compound	symmetry	case	theory	result
lead tin sulfide (Pb7SnS8)	Fm-3m, no. 225	-	HSE06	formation energy -0.52 eV per atom
strontium hafnium titanium selenide (Sr2HfTiSe6)	P4mm, no. 99	-	SevenNet-0 (machine-learned potential)	lowest optical phonon at the zone centre (negative if imaginary) -79.33 cm⁻¹
ZrAl3-type Pd3In	-	biaxially strained by -0.5% in the (001) plane	PBEsol	energy relative to the unstrained cell 0.277 meV/atom; mean in-plane stress, positive in tension -0.594 GPa
titanium tantalum germanide (Ti4TaGe5)	P4/mmm, no. 123	-	PBEsol	formation energy -0.39 eV per atom
zirconium platinum nickel silicide (Zr2PtNi3Si4)	P-4m2, no. 115	-	AM05	formation energy -0.94 eV per atom
cesium cadmium zinc germanide (Cs4CdZnGe2)	C2/m, no. 12	biaxially strained by -3% in the (001) plane	r²SCAN	hole mass (harmonic mean over directions) 0.545 m_e; energy relative to the unstrained cell 6.423 meV/atom; mean in-plane stress, positive in tension -0.866 GPa
lanthanum nickel arsenide (LaNiAs)	P63/mmc, no. 194	at the lattice parameters of LaNiSb	PBEsol+DMFT	largest lasting moment of a d shell in the paramagnet 0.057 μB; largest instantaneous moment of a d shell 0.989 μB; mass enhancement of the quasiparticles 1.195
Ti-Mo compound TiMo5	Cmmm, no. 65	-	r²SCAN+rVV10	calculated band gap 0.00 eV
Mn3Fe2Co2	R3m	+0.5% biaxial strain in the (0001) plane	r²SCAN+rVV10	density of states within about 0.2 eV of the Fermi level 1.431 states/eV per atom
C2HBr5	Pnma, no. 62	1.5 GPa	optB88-vdW	calculated smallest direct gap 2.489 eV
Nb4W	I4/m	-	PBEsol	volume 17.1 Å³ per atom
Ag6Co	R-3	-	r²SCAN	spin polarisation near the Fermi level -15.07 %; shear modulus (Hill average) 31.04 GPa; Young's modulus (Hill average) 84.97 GPa; elastic constant C11 159.8 GPa; elastic constant C12 86.09 GPa; elastic constant C13 76.65 GPa